First-principles data

A W atom occupying a Hf lattice site complexed with a F atom occupying an O lattice site (WHf–FO) in HZO in Pc, No. 7 (polar orthorhombic phase, Hf and Zr in alternate (001) planes, charge 0, spin 3/2, on the O site with 2 Hf and 1 Zr at a mean 2.11 Å, about C1 symmetry, nucleus: Zr with 7 O at 2.04 to 2.29 Å, 3.42 Å from the atom with the most spin) was studied in r²SCAN on HSE06 geometries (remark: not checked against measurements), where its e²qQ/h (⁹¹Zr) equals 17.9 MHz.
Within PBEsol on HSE06 geometries, a Sc atom occupying a Zr lattice site complexed with a Cl atom occupying an O lattice site (ScZr–ClO) in baddeleyite (zirconium dioxide) (charge -1, spin 1/2, on the O site with 3 Zr at a mean 2.09 Å, about C1 symmetry, nucleus: Zr with 7 O at 2.03 to 2.30 Å, 4.0 Å from the atom with the most spin) (remark: not checked against measurements) is found to have an e²qQ/h (⁹¹Zr) of -27.6 MHz.